DFT results

Within HSE, Cs2ZrO3 in Cmcm is found to have a magnetization M of 0.0 μB/atom.
MgZrO3 in R-3 was studied in HSE, where its cell volume per atom equals 12 Å^3/atom.
cubic lanthanum cobalt hydride (La₂CoH₆) in Fm-3m was studied in r²SCAN, where its formation energy equals -0.6 eV/atom.
Within r2SCAN+U, hexagonal CsMgCl3 in P63/mmc is found to have a mass density of 3.07 g cm⁻³ and a decomposition energy (negative if stable) of -31 meV/atom. As measured, it has a density of 3.07 g/cm³ (hexagonal, CsNiCl3 type, single crystal, directly measured density).
NaB3S5 in P1 was studied in r2SCAN+rVV10, where its cell volume per atom equals 19 Å^3/atom.
Y3Rh in Pnma was studied in r²SCAN, where its mass density equals 5.63 g cm⁻³, its decomposition energy (negative if stable) equals -7 meV/atom, its cohesive energy Ec equals 4.97 eV/atom and its density of states at the Fermi level equals 0.91 per eV per atom.
FeB-type HfSi was studied in GGA-PBEsol, where its mass density equals 10.28 g cm⁻³, its decomposition energy (negative if stable) equals -78 meV/atom and its density of states at the Fermi level equals 0.20 per eV per atom. In the lab, HfSi (Pnma) shows a density of 10.27 g/cm³ (FeB type).
Within r²SCAN, τ-Ta₂Co₂₁B₆ is found to have a maximum on-site magnetic moment of 2.11 μB, a magnetization of 1.01 T, a magnitude of the spin polarization at the Fermi level of 40 % and a magnetic energy difference ΔE = E_other − EFM (lowest-energy other order) of 18 meV per magnetic atom.